Computed values

r2SCAN predicts that ZnPb$_3$Se$_3$Te in Pm has a mean distance from the Pb site to its 4 nearest neighbours of 3.007 Å.

r2SCAN predicts that SnGe$_{12}$Pb$_3$ in Pm has a mean distance from the Pb site to its 4 nearest neighbours of 2.706 Å.

r2SCAN gives Cd4PbS3Te2 in Cm a mean distance from the Pb site to its 4 nearest neighbours of 3.034 Å.